Compound & Space group & Case & Method & Seebeck coefficient with 10¹⁹ holes per cm³ at 900 K by AMSET [μV/K] & Peak power factor with holes at 900 K by AMSET [μW/(cm K²)] & Peak power factor with holes at 900 K by AMSET along the best axis [μW/(cm K²)] & Ratio of the best axis's peak power factor with holes at 900 K by AMSET to the worst axis's at that doping & Peak figure of merit with holes at 900 K for an assumed lattice \\
\hline
orthorhombic Zn$_3$Te$_2$Se & Imm2 & temperature: 900, bands: hse06, carriers: holes, doping: 19 & AMSET without the carriers' screening of phonons (r2SCAN's bands fitted to HSE06's, with spin-orbit coupling) & 425 & 17.1 & 22.9 & 1.8 & 0.82 \\